Ti5Pt3 in P-4m2 / r2SCAN meta-GGA / formation energy: -0.87 eV/atom
Ag4SeF2 in Fdd2 / HSE06 hybrid DFT / theoretical band gap: 0.46 eV